Simulation summary

When the (0001) facet of GaGeO3 in P-31m, #162 (terminated by Ge over 3 O, from the bulk band edges) is calculated with r2SCAN meta-GGA, the electron affinity is 3.55 eV. When the (101) surface of La7GdO12 in I212121 (ending in La3GdO6 over O, from the bulk band edges) is calculated with HSE06 hybrid DFT, the electron affinity is 0.23 eV. When the (211) facet of ordered Hf0.5Zr0.5O2 in I41md, #109 (terminated by O over Hf, O, O and Hf, from the bulk band edges) is calculated with r2SCAN meta-GGA, the electron affinity is 2.74 eV. We ran r²SCAN+rVV10 on the (0001) facet of 1T-TiS2 (terminated by S over Ti, from the bulk band edges) and found that its electron affinity is 5.95 eV. When the (010) facet of C3H9AsN6O4 in P-1, #2 (terminated by H over N, from the bulk band edges) is calculated with r²SCAN+rVV10, the electron affinity is 1.51 eV. When the (120) facet of K2In2B2P4O16(OH)2 in P-1, #2 (terminated by O over O and O, from the bulk band edges) is calculated with r2SCAN meta-GGA, the electron affinity is 3.24 eV. We ran HSE06 hybrid DFT on the (100) facet of beta-LaS2 (terminated by half a layer of S over half a layer of S, LaS, LaS and S, from the bulk band edges) and found that its electron affinity is 4.43 eV. When the (001) facet of ordered Mg0.5Cd0.5Te in Amm2, #38 (terminated by half a layer of Mg over Te, from the bulk band edges) is calculated with HSE06 hybrid DFT, the electron affinity is 4.16 eV.